monoclinic digallium triselenide was studied in mBEEF, where its theoretical largest spacing between adjacent energy levels near the Fermi level equals 1.731 eV and its theoretical energy separation between the highest filled and lowest empty states equals 1.731 eV. In the lab, it shows a band gap of 1.96 eV (β, 300 K, indirect, electroabsorption).